With r²SCAN, we obtain for SrYGa$_8$ [C2/m] a calculated E$_g$ of 0.00 eV.
With r²SCAN, we obtain for RbHfBr$_3$ [P6$_3$/mmc] a formation enthalpy of -1.56 eV per atom.
Calculations on Cd$_3$Hg$_3$SSe$_5$ [P3m1] with PET-OMat-S+D3(BJ) (machine-learned potential) yield a cell volume per atom of 28.5 Å3/atom.
Calculations on carbon dioxide (CO$_2$) [P4$_2$/mnm] (initial space group P42/mnm) with MVS yield a calculated E$_g$ of 7.85 eV.